Computed values

GeGaSbTe4, sheet, +3.6% biaxial strain in its plane by PBEsol (remark: doubtful) -> ionization potential 4.60 eV